Calculated properties

With r²SCAN+rVV10//rev-vdW-DF2, we obtain for the reaction H2* → 2 H* on Al/Sc-terminated Al3Sc(111) precovered with 16.4 Al per nm² (1.16 nm² of surface per periodic cell) (remark: the same calculation in rev-vdW-DF2 missed its lab check on clean surfaces' barriers) an activation energy from the adsorbed reactant of 0.76 eV and a saddle-point energy with respect to the gaseous reactant of 0.71 eV.
Calculations on the gas-phase dissociative ionization e⁻ + NbF4(NEtMe) → NbF3(NEtMe)⁺ + F + 2 e⁻ with ωB97M-V//ωB97X-D3(BJ) (remark: not checked against measurements) yield a reaction threshold energy from thermochemistry at 0 K of 12.10 eV.
With HSE06, we obtain for a Ca–Zr defect pair (Ca(Al)–Zr(Al)) in sapphire (aluminium oxide) (charge state +2, total spin 1, approximate point group C1) a net spin magnetization summed over all Al sites of -0.03 electrons, a net spin magnetization summed over all Ca sites of 0.03 electrons, a net spin magnetization summed over all O sites of 2.00 electrons and a net spin magnetization summed over all Zr sites of 0.00 electrons.
With r²SCAN with HSE06 band edges, we obtain for a Pt substitutional on La (Pt(La)) in C-type lanthanum(III) oxide (24d site, 6-fold O coordination, mean distance 2.45 Å) (remark: spin-orbit coupling matters here, and is left out; less sure for a partly filled d or f shell; r2SCAN misplaces the host's 4f levels; a charge may not be stable; the carriers may be the host's own; the host's gap may be too narrow) an ε(4+/3+) − E_v of 0.25 eV and an E_c − ε(4+/3+) of 4.68 eV.
Calculations on a B–Mg defect pair (B(Si)–Mg(Si)) in 4H-silicon carbide (kk configuration on Si sites, total magnetic moment 3 μ_B for q = 0 and 2 μ_B for q = -1, metastable configuration for q = -1) with DD-r²SCAN (remark: the spin is unsure) yield a mass-weighted displacement ΔQ between charge states 0 and -1 of 0.77 amu^½ Å and a max. atomic displacement, 0/-1 of 0.05 Å.
With RPBE//r²SCAN+rVV10, we obtain for the removal of one surface atom as GeCl2(g) on Cl-terminated Si0.5Ge0.5(100)-(2×1) (one Cl per dimer atom) after adsorption of 13.1 O atoms/nm² (simulation cell with a 1.23 nm² cross-section parallel to the surface) (remark: not checked against measurements; a rebuilt layer, which a real surface needn't reach; an upper bound; one random arrangement of the alloy) a lowest-energy removal cost among the sites examined, any ligands taken off the surface of 0.70 eV.
Calculations on SiH2Cl2 adsorbed on Ge(100)-(2×1), with one SH and one H on each dimer, and every SH on the same side of the row (coverage 0.78 per nm², intact) with ωB97M-V//r²SCAN+rVV10 (remark: not checked against measurements) yield an adsorbate binding energy E_b (more negative = stronger binding) of -0.46 eV.
Calculations on a Ga atom (neighbours O at 1.95, 1.97, 1.98 and 2.12 Å; H at 1.59 Å; nearest metal Ga at 3.02 Å; 1.59 Å from the defect) at an O vacancy holding two H (charge 0; as two H on metals; the missing O was bonded to 3 Ga; nearest metals Ga at 1.9 Å, Ga at 2.3 Å, Ga at 2.4 Å, Ga at 2.9 Å and Ga at 3.0 Å) in amorphous oxide of In and Ga in the atomic ratio 1:2 with HSE06 ΔSCF on r²SCAN geometries (remark: not checked against measurements; a learned potential made the glass) yield a Ga 2p binding energy relative to the average for gallium in the defect-free film of -0.14 eV.
With HSE06 on r²SCAN geometries, we obtain for an O atom (bonded to 3 In; 3.69 Å from the defect) at interstitial H (charge -1; as a hydroxyl; nearest metals Zn at 2.6 Å, In at 2.7 Å, Ga at 2.8 Å, In at 2.9 Å and In at 2.9 Å) in amorphous oxide with a metal composition of In:Ga:Zn = 5:1:6 (remark: such values missed their lab check; a learned potential made the glass; it may ionize in a larger cell; metals trap two of the electrons, and in HSE06 such forms are almost never as stable as charge +1) a NQCC C_Q for ¹⁷O of 5.34 MHz.
With HSE06, we obtain for a V_O–2H complex near the SiO2/GaN(1-100) interface (0.7 Å into the a-SiO2 from interface 1) (remark: one site in one model) a total spin magnetization in charge state 0 of 0.00 μ_B.
With r2SCAN, we obtain for a vacancy–H defect pair (Va(As)–H(i)) in zinc-blende gallium(III) arsenide (spin magnetic moments of 0 and 1 μB in charge states +2 and +1, respectively, metastable in charge state +1) (remark: one charge is never the lowest (negative U)) a mass-weighted displacement ΔQ between charge states +2 and +1 of 5.48 amu^½ Å and a max. atomic displacement, +2/+1 of 0.58 Å.
Calculations on the decomposition of surface-bound IrCl3 to surface-bound IrCl2 and Cl on Si-terminated IrSi(011) (b < a < c) bearing an Si precoverage of 7.6 per nm² (1.57 nm² of surface per periodic cell) with harmonic transition-state theory on rev-vdW-DF2 (remark: this method missed its lab check on clean surfaces' barriers; no saddle, as the path falls straight to the products; may be too fast, as any rise to the separated fragments isn't counted) yield a log10 of the reaction probability per gas-surface collision at 300 °C of 0.0.
Calculations on a Br atom (bonded to 4 Ta of the surface) of reacted HBr (split into Br (on Ta) and H (on Ta)) on bare Ta(110) slab (coverage = 0.81/nm2) with RPBE ΔSCF on r²SCAN+rVV10 geometries (remark: other products may be lower) yield a Br 3d5/2 core-level binding energy relative to E_F (calibrated against one experimental peak) of 70.16 eV.
Calculations on perovskite-type BaZrO3 with 1 Zr and 1 vacancy, both on the Ba sublattice, per 8 formula units (lowest-energy configuration found, zero stress, Pmm2, pseudocubic axes a ≤ b ≤ c) with LDA (remark: the same calculation in PBEsol on the r2SCAN+rVV10 structure missed its lab check) yield a high-frequency dielectric constant along a of 5.02, an ε_∞ along b of 4.94 and an electronic (ion-clamped) permittivity along c of 4.73.
With HSE06-D3(BJ)//r²SCAN+rVV10 with a CCSD(T) cluster correction, we obtain for the reaction N-H* + N-Ga(NH2)2* → (N)2Ga(NH2)* + NH3 (condensation; following N-H* + GaMe3 → N-GaMe2* + CH4 and then N-GaMe2* + NH3 → N-GaMe(NH2)* + CH4 and then N-GaMe(NH2)* + NH3 → N-Ga(NH2)2* + CH4; the grafted Ga is bonded to one N and one NH2 of the surface) on β-Si3N4(0001) with respective NH2 and NH surface densities of 6.0 and 6.0 nm⁻² (calculated in a cell of 1.50 square nanometers) (remark: not checked against measurements; a higher saddle may lie on the way; the path ends above the lowest product, and the step's own rise may be far lower; the saddle covers only part of the step) an overall barrier for reaction and desorption, taken as the largest uphill energy difference from any earlier to any later state of 1.00 eV.
With r2SCAN, we obtain for ZnSe (F-43m) with N on 3.12% of the Se sites (6.9×10²⁰ cm⁻³) (periodic array of neutral dopants, at the undoped r2SCAN lattice, no spin-orbit coupling) (remark: not checked against measurements) a calculated forbidden energy gap of the dopant-free host of 1.851 eV.
Calculations on one H2O molecule in amorphous As2Se3 (at one cell's bottleneck, centred 2.07 Å from the nearest atom of the undisturbed glass, closest contact H to Se 2.15 Å) with transition-state theory on r²SCAN+rVV10 (remark: not checked against measurements; a learned potential made the glass; one of the path's saddles is unconfirmed, so the barrier may be too low; a lower path may be missing; uncertain by an order of magnitude or more; a real film may be far more permeable) yield a log10 of that cell's dilute-gas permeability in mol/(m s Pa) at 200 °C of -20.4 and a log10 of that cell's dilute-gas permeability in mol/(m s Pa) at 400 °C of -18.9.
Calculations on the band of the C-H stretch of CH3 bonded to two Rh (the lower in wavenumber of 2 such; one mode per cell) at the reacting site after the step AlMe3 → AlMe2* + Me* on bare rhodium (111) substrate (cell covering 1.0 square nanometres) with r²SCAN+rVV10 (remark: the product may have lower forms) yield a mean length of the bonds involved in the stretch of 1.166 Å and a Cartesian interatomic force constant along the bond of 15.6 eV/Å².
With r²SCAN ΔSCF on r²SCAN+rVV10 geometries, we obtain for a surface O atom (bonded to 2 Hf, and to Al of the adsorbate; 0.2 Å below the adsorbate-free surface's top heavy atom) beside intact adsorbed AlCl3 on fluorine-terminated m-HfO2(001) with a bridging F density of 7.6 nm⁻² (coverage = 0.95/nm2) (remark: its lab check passed, but had no case like this; one of several forms of this termination; the surface is metastable, as it has a lower form) an E_B(O 1s) (adsorbate-free surface E_vac = 0, calibrated to one experimental line) of 536.83 eV, a binding energy offset of the oxygen 1s photoemission peak from the substrate's own peak of 0.39 eV, an O 1s CLS in the initial-state approximation, relative to the substrate peak of -0.14 eV and an O 1s core-level shift from the substrate line (final-state part only) of 0.53 eV.
With HSE06, we obtain for the •Ge≡Ge3 defect near the GeO2/Ge(111) interface (0.9 Å into the Ge from interface 2, total charge 0, reaction: Ge• + H2 → Ge-H + H) (remark: one path at one site in one model; the released atom ends up bonded, not free; not checked against measurements) an energy barrier from the initial state to the transition state of 1.42 eV, an E_a,rev of 0.79 eV and an energy change of the reaction (products minus reactants) of 0.63 eV.
With r2SCAN, we obtain for Br trapped at a vacancy of C in TaC in Fm-3m (Br next to 6 Ta and 12 C, including the vacancy's formation, Br taken from HBr with release of H2, removed C referred to the pure element) (remark: not checked against measurements) a heat of solution without zero-point correction of 5.95 eV and a zero-point-corrected energy of solution ΔE_sol of 5.97 eV.
With r²SCAN+rVV10 with HSE06 band edges, we obtain for the Ag interstitial (Ag(i)) in BiSbTe3 in P2/m (alloy with ordered site occupancies) (remark: a lower state may be missing; this method missed its lab check) a maximum stable charge state of 1 e and a lowest stable charge state of 0.00 e.
With harmonic transition-state theory on r²SCAN+rVV10//rev-vdW-DF2, we obtain for SiH2Cl2* dissociation to SiHCl2* + H* over Si-precovered, Si-terminated NiSi2(111) (15.6 adatoms/nm²) (1.15 nm² of surface per periodic cell) (remark: the same calculation in rev-vdW-DF2 missed its lab check on clean surfaces' barriers) a log10 k_fwd (s⁻¹) at 200 °C of 4.8, a log10 k_fwd (s⁻¹) at 300 °C of 6.1, a log10 k_fwd (s⁻¹) at 400 °C of 7.0 and a log10 of the reaction probability per gas-surface collision at 300 °C of -7.0.
Calculations on interstitial C in Al8SbAs7 in F-43m (an ordered alloy) with DD-RSH-CAM (remark: a charge may not be stable; a lower state may be missing; this method missed its lab check) yield a lowest stable charge state of -2 e.
Calculations on a N–vacancy defect pair (N(P)–Va(P)) in zinc-blende gallium(III) phosphide in F-43m (charge +3, atom: N with 4 Ga at 1.95 to 2.11 Å, part of the defect) with r2SCAN yield a ground-state Bader charge of N of -1.35 e.
Calculations on a Te substitutional on As (Te(As)) in indium aluminum arsenide (InAl3As4) in P-43m (ordered alloy, under the most favorable growth conditions for the defect, Δμ_Te = -0.38 eV and Δμ_As = -0.2 eV relative to the elemental phases) with r²SCAN with HSE06 band edges + a hydrogenic model with r²SCAN's band mass (remark: not checked against measurements) yield a ΔE_f(q = 0) with the Fermi energy at the VBM of 1.65 eV.
Calculations on a Cr substitutional on Zr (Cr(Zr)) in zircon (ZrSiO4) (μ_i = μ_i(pure element) for every species) with HSE06 (remark: a hybrid suits this metal reservoir poorly; not checked against measurements) yield a defect formation energy with E_F halfway between the VBM and CBM of 6.03 eV, an energetically most favorable charge state, Fermi level halfway between VBM and CBM of -1 e, a ΔE_f(q = +1) with the Fermi energy at the VBM of 7.38 eV, a ΔE_f(q = 0) with the Fermi energy at the VBM of 7.96 eV, a ΔE_f(q = -1) with the Fermi energy at the VBM of 9.26 eV and a ΔE_f(q = -2) with the Fermi energy at the VBM of 13.63 eV.
With r2SCAN, we obtain for a K substitutional on Nb (K(Nb)) in NbN (niobium mononitride) in P-6m2 (chemical potentials bounded by the elemental phases or spontaneous vacancy formation, competing compounds not considered) (remark: not checked against measurements; a structure wasn't relaxed in its final electronic state) a K impurity formation energy in the Nb-rich limit, referenced to bulk K of 6.69 eV and a K impurity formation energy in the N-rich limit, referenced to bulk K of 4.03 eV.
Calculations on the reaction O-H* + Ti(NMe2)4 → O-Ti(NMe2)3* + HNMe2 (first ligand exchange) on OH-covered bixbyite Y2O3(111), bridging OH site density 3.1 per nm² (cell cross-section 1.94 nm² parallel to the surface) with rev-vdW-DF2//r²SCAN+rVV10 (remark: r2SCAN+rVV10 missed its lab check on barriers; a higher saddle may lie on the way) yield a transition state energy with respect to the isolated reactants of -0.75 eV and a barrier for the back reaction of the adsorbed products of 1.26 eV.
Calculations on chd adsorbed on Ru(0001) precovered with 3.1 Me-amd per nm² (1.59 nm² cell, Me-amd: N,N'-dimethylacetamidinate, chd: 1,3-cyclohexadiene) with RPBE//rev-vdW-DF2 (remark: the same calculation in rev-vdW-DF2 missed its lab check on clean surfaces) yield an adsorption energy ΔE_ads (exothermic negative) of 0.20 eV.
With r²SCAN ΔSCF on r²SCAN+rVV10 geometries, we obtain for an N atom (in C7H11NZr; bonded to 2 C and Zr; accepting an H bond from O) of the adsorbed product of the step O-Zr(C5H5)(NMe2)2* + H → O-Zr(C5H5)(NMe2)* + HNMe2 (earlier: ZrCp(NMe2)3 binds at O-H and loses NMe2 as HNMe2) on α-cristobalite SiO2(101) with 4.9 Q³ silanols/nm² (coverage = 0.61/nm2) (remark: not checked against measurements; the product may have lower forms) a N 1s core-level binding-energy shift relative to N bonded to 2 C and Zr in gaseous ZrCp(NMe2)3, averaged over 3 such atoms of 0.12 eV, an initial-state part of the N 1s shift (relative to N bonded to 2 C and Zr in gaseous ZrCp(NMe2)3, a mean over 3 such atoms) of 0.59 eV and a final-state (screening) part of the N 1s shift (relative to N bonded to 2 C and Zr in gaseous ZrCp(NMe2)3, a mean over 3 such atoms) of -0.47 eV.
With r2SCAN, we obtain for a V_Ga + 3H complex near the amorphous SiO2/amorphous InGaZnO4 interface (2.6 Å into the a-InGaZnO4 from interface 1) (remark: one site in one model; one charge is only metastable; the glass itself may hold the carrier; the passivant doesn't stay bonded at the defect; includes a wider rearrangement of the stack; an unsure charge correction; the same calculation in HSE06 missed its lab check) an E_t − E_v (+5/+2), a-InGaZnO4 of -0.07 eV and an E_t − E_v (+4/+2), a-InGaZnO4 of -0.30 eV.